compound; symmetry; system; theory; remark; result; experiment
chalcopyrite CuGaSe2; -; Tl atom occupying a Ga lattice site, 10% Tl-doped; N12-SX; -; "calculated widest band gap in the vicinity of the Fermi level 1.144 eV; calculated E_LUMO − E_HOMO 1.144 eV"; undoped CuGaSe2 (chalcopyrite, I-42d): band gap = 1.68 eV (300 K)
tetragonal BaCuGe3; I4mm, No. 107; (100) face, thickness t = 6.8 Å; PBEsol; -; surface energy 0.8 J m⁻²; -
trigonal Sr9In3O2; P-3m1, No. 164; Ba atom occupying a Sr lattice site (12-fold site), substituted fraction x = 1/18; HSE06; -; density of states within about 0.4 eV of the Fermi energy 0.669 states/eV per atom; -
orthorhombic NaCuF3; Pnma, No. 62; -; SevenNet-0+D3(BJ) (machine-learned potential); doubtful: it relaxed to a cell whose proportions differ from the given one's by over 8%; bulk modulus B 67 GPa; -
rhombohedral Mg4Pd3Au; R-3m, No. 166; (11-20) face, thickness t = 6.7 Å; r2SCAN; -; work function φ 4.1 eV; -
monoclinic NbPt6Ni2; C2/m, No. 12; (001) face, thickness t = 11.5 Å; PBEsol; -; work function φ 5.3 eV; -
orthorhombic Rb3AuSn4; Pmmn, No. 59; (100) face, thickness t = 17.7 Å; HSE06; -; valence band maximum below the vacuum level 3.3 eV; -
orthorhombic Ba3ScAlO6; Cmcm, No. 63; -; rigid-ion Morse (force field); -; average volume per atom 16 Å³ per atom; -
monoclinic Mg2Al3GaTe8; C2, No. 5; -; HSE06; -; "average distance from Ga to its 4 nearest neighbors 2.640 Å; average distance from Al to its 4 nearest neighbors 2.630 Å"; -
tetragonal Cd4ZnS4Te; I-4m2, No. 119; (100) face, thickness t = 8.3 Å; BEEF-vdW; doubtful: it includes the strain energy of another functional's geometry; surface energy 0.3 J m⁻²; -
YZnRhGe2; I-4m2; (100) surface, 6.0 Å film; PBEsol; doubtful; density of states within about 0.2 eV of the Fermi energy 0.575 states/eV per atom; -
NiTaO4; I41md; (110) surface, 9.3 Å film; PBEsol+U; -; largest on-site spin moment 1.118 Bohr magnetons; -
GdOs2Si2; I4/mmm; (100) surface, 8.3 Å film; HSE06; -; "density of states within about 0.2 eV of the Fermi energy 0.484 states/eV per atom; DOS spin polarization near E_F 13.32 %; largest on-site spin moment 7.176 Bohr magnetons"; -
trigonal Hf2TaC2N; P3m1, No. 156; -; MACE-MPA-0 (machine-learned potential); without LO-TO splitting; ω_max(Γ) 579 cm^-1; -
tetragonal CuInSiTe4; I-4, No. 82; Zn atom occupying a Cu lattice site, substituted fraction x = 1/5; r2SCAN; doubtful; substitution energy 0.3 eV; -
Ga2NAs; R3m; neutral As vacancy, 28-atom cell; LDA; doubtful; density of states within about 0.4 eV of the Fermi energy 0.106 states/eV per atom; -